Simulation summary

r2SCAN+rVV10 gives the band of the bend of CH bonded to two C and Rh (mixed with the C-C stretch of CH bonded to two C and Rh; the highest in wavenumber of 6 such; 2 modes per cell) at the reacting site before the step C5H5* + H* → CpH (earlier: CpH dissociates at a bond to H) on bare Rh(111) (1.0 nm² cell) (remark: such values missed their lab check in r2SCAN+rVV10) an intensity-weighted average harmonic wavenumber of 1374 cm-1 and a ν̃_harm with H replaced by ²H of 1248 cm-1.